Computed values

transition state for B penetration into the Si-terminated NiSi2(111) surface, 2.0 B atoms per nm², between the lowest-energy surface and subsurface (depth ≤ 2.58 Å) sites; rev-vdW-DF2 (remark: rough, as the saddle is mainly a motion of other atoms; the saddle leads to a state with a displaced host atom); lower transverse-mode frequency of boron in the rigid-lattice approximation 418 cm^-1; higher of the two B vibrational frequencies perpendicular to the path (host atoms fixed) 655 cm^-1
interstitial B beneath the Al-terminated (110) surface of γ-TiAl, indices of the four-atom cell, 1.5 B atoms/nm², most stable site 2.15 to 5 Å deep; rev-vdW-DF2; lowest of the three vibrational frequencies of B (host atoms fixed) 625 cm^-1; middle of three vibrational eigenfrequencies with only the B atom free to move 648 cm^-1; highest of the three vibrational frequencies of B (host atoms fixed) 650 cm^-1
transition state for B penetration into the Si-terminated NbSi2(10-12) surface, 1.0 B atoms per nm², between the lowest-energy surface and subsurface (depth ≤ 2.15 Å) sites; rev-vdW-DF2 (remark: the highest saddle may be that of a move along the surface); lower transverse-mode frequency of boron in the rigid-lattice approximation 462 cm^-1; higher of the two B vibrational frequencies perpendicular to the path (host atoms fixed) 524 cm^-1